formula & space group & method & formation energy [eV per atom] \\
\hline
triclinic CuMgMn$_4$O$_8$ (copper magnesium manganese oxide) & P1 & r²SCAN+U & -1.97 \\